Computed values

HfPtHg (P21/m)
functional: r2SCAN
calculated energy gap: 0.0 eV

Ga₆PAs₄Sb (#156)
functional: HISS
calculated energy gap: 0.7 eV